Computed values

HSE06+rVV10 on r2SCAN+rVV10 geometries gives lone gold adatom on suspended monolayer 1H-MoSe2 with one oxygen dopant replacing an Se atom of the upper face (remark: not checked against measurements) an E_b(top→bottom) through the sheet, referenced to the landing site of 3.07 eV and a through-layer migration barrier for an atom landing on the lower face, relative to its landing site of 3.08 eV.

RPBE on r2SCAN+rVV10 geometries predicts that a single In atom on freestanding graphene with a double vacancy (remark: not checked against measurements; a trap on the path costs more to leave; leaving the opening costs more) has a permeation barrier across the sheet, referenced to the landing site of 1.20 eV.

RPBE on r2SCAN+rVV10 geometries predicts that one Ta adatom on free-standing monolayer 1H-MoS2 with a 21.8° pentagon/heptagon tilt grain boundary (Mo-Mo bonded) (remark: not checked against measurements; leaving the opening costs more) has a permeation barrier across the sheet, referenced to the landing site of 1.09 eV and an E_b for penetration through the sheet, from the most stable site of 1.01 eV.

HSE06+rVV10 on r2SCAN+rVV10 geometries predicts that one Al atom on free-standing monolayer 1H-MoSe2 with a vacancy of one Mo and three of its Se neighbours (cut from the upper face) (remark: not checked against measurements; leaving the opening costs more) has an E_b(top→bottom) through the sheet, referenced to the landing site of 0.35 eV and a through-layer migration barrier for an atom landing on the lower face, relative to its landing site of 0.01 eV.

HSE06+rVV10 on r2SCAN+rVV10 geometries gives In single atom + V_S(top) in free-standing 1T-ZrS2 monolayer (remark: not checked against measurements; the saddle is unconfirmed) an E_b(top→bottom) through the sheet, referenced to the landing site of 3.31 eV and a through-layer migration barrier for an atom landing on the lower face, relative to its landing site of 3.20 eV.

rev-vdW-DF2 on r2SCAN+rVV10 geometries predicts that one Ru atom on free-standing pristine monolayer 1H-MoS2, at 6% biaxial tension (remark: not checked against measurements; may not be converged; a trap on the path costs more to leave; assumes that the spin changes freely) has a permeation barrier across the sheet, referenced to the landing site of 0.23 eV.

RPBE on rev-vdW-DF2 geometries predicts that one Cr atom on free-standing monolayer 1H-TaS2 with two S vacancies, one in each face and as close as they can be (remark: not checked against measurements) has a permeation barrier across the sheet, referenced to the landing site of 2.28 eV.

RPBE on r2SCAN+rVV10 geometries predicts that one copper atom on an unsupported 1H-WS2 monolayer with two neighbouring columns of sulfur removed (remark: not checked against measurements) has a permeation barrier across the sheet, referenced to the landing site of 2.36 eV.

r2SCAN+rVV10 on rev-vdW-DF2 geometries predicts that one Au atom on free-standing monolayer 1H-NbS2 with two S vacancies, one in each face and as close as they can be (remark: not checked against measurements; leaving the opening costs more; noisy, as this method makes the sheet falsely magnetic) has a permeation barrier across the sheet, referenced to the landing site of 1.38 eV.

r2SCAN+rVV10 gives a lone Mo atom on free-standing graphene with a triangular tetravacancy (central C and its three neighbours missing) singly H-terminated at its 6 rim sites (remark: not checked against measurements; may not be converged; leaving the opening costs more) a permeation barrier across the sheet, referenced to the landing site of 0.31 eV.

HSE06+rVV10 on r2SCAN+rVV10 geometries gives free-standing monolayer 1H-MoS2 with one Re_Mo substitutional defect and one adsorbed In atom (remark: not checked against measurements) a permeation barrier across the sheet, referenced to the landing site of 5.53 eV.

rev-vdW-DF2 on r2SCAN+rVV10 geometries predicts that one Ru atom on free-standing monolayer 1H-WS2 with two S vacancies, one in each face and as close as they can be (remark: not checked against measurements; the saddle is unconfirmed) has a permeation barrier across the sheet, referenced to the landing site of 3.22 eV.

HSE06-D3(BJ) on r2SCAN+rVV10 geometries gives atomic carbon (one atom) on a freestanding monolayer h-BN nanosheet with a single B-site vacancy (remark: r2SCAN+rVV10 missed the one such barrier measured; only between two bound sites, not for getting free; partly strain, at r2SCAN+rVV10's lattice constant) an activation energy for crossing the sheet from the site where it lands of 0.02 eV.

rev-vdW-DF2 on r2SCAN+rVV10 geometries predicts that one Cs atom on free-standing monolayer 1H-MoSe2 with two Se vacancies, one in each face and as close as they can be (remark: not checked against measurements; assumes that the spin changes freely) has a permeation barrier across the sheet, referenced to the landing site of 5.71 eV.

rev-vdW-DF2 on r2SCAN+rVV10 geometries predicts that one tantalum atom on an unsupported 1H-phase MoTe2 monolayer with one tellurium vacancy on the upper side (remark: not checked against measurements; leaving the opening costs more) has an E_b(top→bottom) through the sheet, referenced to the landing site of 2.19 eV and a through-layer migration barrier for an atom landing on the lower face, relative to its landing site of 2.28 eV.

r2SCAN+rVV10 predicts that one Mo atom on free-standing monolayer 1H-MoTe2 with one Mo vacancy (remark: not checked against measurements; a trap on the path costs more to leave; leaving the opening costs more) has a permeation barrier across the sheet, referenced to the landing site of 0.25 eV.